| Compound | Space group | System | Method | Ionisation energy [eV] |
|---|---|---|---|---|
| tetragonal LaVO4 | I41/amd | (110) surface, 5.3 Å film | LDA | 7.34 |